compound	system	method	remark	minimum energy thermochemically required for the reaction at 0 K [eV]
gas-phase dissociative electron attachment e⁻ + LaEtCl2 → LaCl2⁻ + C2H5	-	r2SCAN-D4//ωB97X-D3(BJ)	not checked against measurements	1.31
the gas-phase dissociative ionization e⁻ + C6F12O → CF3CF2C(O)C(CF3)2⁺ (rearranged) + F + 2 e⁻	parent molecule: perfluoro(2-methyl-3-pentanone)	PBE0-D3(BJ)//ωB97X-D3(BJ)	-	12.47
gas-phase dissociative ionization e⁻ + TiCp(NMe2) → Ti(NMe2)⁺ + Cp + 2 e⁻	-	B2GP-PLYP-D3(BJ)//ωB97X-D3(BJ)	not checked against measurements; an electronic state is unsure	10.34
the gas-phase dissociative electron attachment e⁻ + CH3CHFCH3 → iPr⁻ + F	parent molecule: 2-fluoropropane	B2GP-PLYP-D3(BJ)//ωB97X-D3(BJ)	not checked against measurements	5.16
dissociative electron ionisation of isolated Au(PF₃) (products: Au⁺, PF₃, 2 e⁻)	-	B2GP-PLYP-D3(BJ)//ωB97X-D3(BJ)	not checked against measurements	10.03
gas-phase dissociative ionization e⁻ + InMe2(NiPr2) → InMe2 + NiPr2⁺ (rearranged) + 2 e⁻	-	r2SCAN-D4//ωB97X-D3(BJ)	not checked against measurements	7.64
EI fragmentation CuS + e⁻ → S⁺ + Cu + 2e⁻ in the gas phase	-	CCSD(T)//ωB97X-D3(BJ)	not checked against measurements	13.12
gas-phase dissociative electron attachment e⁻ + CH3CO → CH2=C=O⁻ + H	parent molecule: acetyl radical	r2SCAN-D4//ωB97X-D3(BJ)	not checked against measurements	1.97
the gas-phase dissociative electron attachment e⁻ + ZrCpBr2 → ZrBr2⁻ + Cp	-	ωB97M-V//ωB97X-D3(BJ)	not checked against measurements; a ground state's spin is unsure	3.17
gas-phase electron-impact dissociative ionization e + SnCl₂(AsH₃) → SnCl(AsH₃)⁺ + Cl + 2e	-	PBE0-D3(BJ)//ωB97X-D3(BJ)	not checked against measurements	10.37
the gas-phase dissociative ionization e⁻ + Sn(nBu)Cl3 → SnCl3 + nBu⁺ (rearranged) + 2 e⁻	-	ωB97M-V//ωB97X-D3(BJ)	not checked against measurements	9.81
dissociative electron ionisation of isolated Co(CO) (products: Co⁺, CO, 2 e⁻)	-	r2SCAN-D4//ωB97X-D3(BJ)	not checked against measurements	9.58